Computed values

We ran DFT-HSE06 on BaMgPd₂Zn₂ (No. 164) and found that its lowest optical phonon at the zone centre (negative if imaginary) is 57.74 cm⁻¹.
When InGa₂Al (No. 123) is calculated with DFT-PBEsol, the lowest optical phonon at the zone centre (negative if imaginary) is 41.15 cm⁻¹.
We ran DFT-PBEsol on molybdenum sesquioxide (Mo₂O₃) (No. 167) (+1% [11-20] uniaxial strain) and found that its lowest optical phonon at the zone centre (negative if imaginary) is 242.1 cm⁻¹.
We ran DFT-r2SCAN on In₂Ga₂PSb₃ (No. 8) (at 3 gigapascals) and found that its lowest optical phonon at the zone centre (negative if imaginary) is 36.16 cm⁻¹.